{"compound": "C₃NbTaTi", "space_group": "I4mm", "system": "substitutional tungsten on the tantalum site, 1 in 5", "method": "r2SCAN", "density of states within about 0.4 eV of the Fermi level [states/eV per atom]": 0.313}
{"compound": "AlGaN₂", "space_group": "Cm", "system": "neutral gallium vacancy defect (site 2 of 3), 24-atom cell", "method": "PBEsol", "remark": "doubtful", "net spin moment of the cell [μB]": 1}
{"compound": "ZrTa2Si6", "space_group": "C222", "method": "MACE-MPA-0 (machine-learned potential)", "volume [Å³/atom]": 15.0}
{"compound": "As₂Ga₅InSb₄", "space_group": "P3m1", "system": "substitutional selenium on the arsenic site (next to 4 Ga), 1 in 6", "method": "r2SCAN", "lattice constant a [Å]": 4.312, "lattice constant c [Å]": 20.94, "mean distance from the doped site to its 4 nearest neighbours [Å]": 2.667, "change in volume per atom [%]": 0.906}